First-principles data

Formula, Space group, Method, Crystal density [g cm⁻³], Formation energy with respect to competing phases [meV per atom], E_coh per atom [eV atom⁻¹], Total density of states (TDOS) at EF [per eV per atom]
rhombohedral Hf₅N₄, "R3̄m, No. 166", DFT (r2SCAN), 13.61, 65, 7.34, 0.46